DFT results

Pt5/Mo(110), prior to any reaction with the substrate by RPBE (remark: the same calculation in r2SCAN+rVV10 missed its lab check) => energy of the heaped or upright form less the flat-lying form 2.21 eV
sapphire (Al2O3), ruthenium-for-aluminum substitution by DD-RSH-CAM => zero-phonon energy for hole capture at a centre of charge -1 5.54 eV, Franck-Condon shift d_FC for capture of a hole by a center of charge -1 1.14 eV, mean phonon energy ħω for hole capture at q = -1 93 meV, lower bound to the Huang-Rhys S factor for hole capture at a centre in charge state -1 12.2, classical activation barrier to radiationless hole capture at a centre of charge -1 4.26 eV, luminescence band maximum for radiative capture of a hole by the defect with charge -1 4.40 eV
amorphous InGaZnO4, O atom (bonded to 1 In, 1 Ga and 1 Zn; 3.93 Å from the defect) at an O vacancy holding one H (charge -1; as H on metal; the missing O was bonded to 3 In; nearest metals In at 1.9 Å, In at 2.0 Å, In at 2.2 Å, Zn at 3.0 Å and In at 3.1 Å) by r2SCAN (remark: not checked against measurements; a learned potential made the glass; it may ionize in a larger cell; metals trap two of the electrons, and in HSE06 such forms are almost never as stable as charge +1; without the cell's charged background, about 0.2 eV higher per unit of positive charge; with the core hole its sign may differ) => initial-state O 1s core-level binding energy shift relative to the O average in the defect-free film -0.35 eV, initial-state O 1s core-level binding energy shift relative to the same atom in the defect-free structure 0.17 eV
a-In–Ga–Zn–O with cation ratio In:Ga:Zn = 2:1:2, O atom (of a hydroxyl; neighbours Ga at 2.04 Å (which has 5 O), Ga at 2.07 Å (5 O), Zn at 2.13 Å (5 O); H at 0.974 Å; 0.97 Å from the defect) at interstitial H (charge +1; as a hydroxyl; nearest metals Ga at 2.3 Å, Zn at 2.4 Å, Ga at 2.5 Å, Ga at 2.9 Å and In at 3.3 Å), spectral broadening 1 eV, measured ZnO peak used as the energy calibration standard by r²SCAN with half a core hole (remark: such values missed their lab check; a learned potential made the glass; includes a lasting rearrangement of the glass) => oxygen K-edge photoabsorption onset (defined by σ reaching 0.25 Mb) 534.55 eV, normalized first moment of the O K-edge XAS spectrum over 528–548 eV 540.31 eV, 1st peak energy in O K-XANES (of 3 peaks) 536.6 eV, O K-edge absorption peak energy (2nd of 3 peaks) 540.1 eV, energy of the 3rd of 3 peaks in the O K-edge XAS spectrum 544.2 eV
gas-phase reaction HfCp2H2 → HfCp2H + H by a collision-limit estimate on PBE0-D3(BJ) (remark: not checked against measurements) => upper-bound log10 k(p→∞) at 200 °C, with k in s⁻¹ -16.0, upper-bound log10 k(p→∞) at 300 °C, with k in s⁻¹ -10.3, upper-bound log10 k(p→∞) at 400 °C, with k in s⁻¹ -6.3
diffusion of the interstitial N along the Σ3 (111)[1-10] symmetric tilt grain boundary in CsCl-type NiAl by RPBE (remark: not checked against measurements) => ΔE_m ([1-10]) 0.90 eV, ΔE_m ([11-2]) 0.90 eV, lowest activation energy for migration along the boundary minus that in the bulk 0.50 eV, migration barrier in the easiest direction minus the bulk's, plus the segregation energy -0.58 eV
quartz (SiO2) (space group P3_221), rhenium-for-silicon substitution, total magnetic moment 1 μB for q = 0 and 2 μB for q = -1, metastable configuration at q = -1 by HSE06 (remark: from an extrapolated curve; such barriers missed their lab check, and real ones can be far lower) => ΔE_b for electron capture, q = 0 (classical, from potential energy curves along the configuration coordinate) 0.04 eV
shorted metal-ferroelectric-metal structure of Pca2_1 Hf0.5Zr0.5O2(001) with Mo(110) as top and bottom electrodes, 8 cation planes thick, ordered alloy, bcc Mo strained to fit the film, abrupt single-domain model, polarization counted from cubic fluorite, with 1/2 O removed and 1/2 N added for each outermost cation at its top interface, at the bottom electrode by TASK on r²SCAN+rVV10 geometries (remark: the same calculation in r2SCAN+rVV10 missed its lab check; includes any change in the interface's bonding) => electron barrier with polarization pointing away from the electrode minus that with it pointing toward the electrode 0.19 eV